Computed values

Calculations on Zn2TeSe [P-4m2] with SCAN (remark: doubtful: it includes the strain energy of another functional's geometry) yield a mixing energy relative to ZnSe and ZnTe in the F4̄3m structure of 24.88 meV per atom.